DFT results

compound	system	method	remark	reaction enthalpy at 298 K [kJ/mol]
gas-phase reaction MoOF4 + Si(NH2)3 → MoOF3 + SiF(NH2)3	second reactant: a molecular model of a K centre, which is a threefold Si with an unpaired electron; surface modeled: silicon nitride	PBE0-D3(BJ)//ωB97X-D3(BJ)	not checked against measurements; the pair has a much lower bound form, so the molecule may stay on the site instead	-241.0
gas-phase reaction InH2Me → InH + CH4	-	ωB97M(2)//PBE0-D3(BJ)	not checked against measurements	-23.5